First-principles data

Formula  Symmetry  Case  Method  Remark  Electron band mass [m₀]
Sc$_2$InN$_3$  Immm  -3.6% uniaxial strain along [100]  GGA-PBE  -  0.40
Ag$_3$VO$_4$  C2/c  +3% biaxial strain in the (001) plane  r²SCAN  doubtful  1.90
Hf$_3$TiO$_8$  I$\bar{4}$2m  -  GGA-PBEsol  -  2.93
SnSi$_4$Ge$_5$  Cm  -  GFN1-xTB (tight binding)  doubtful  0.34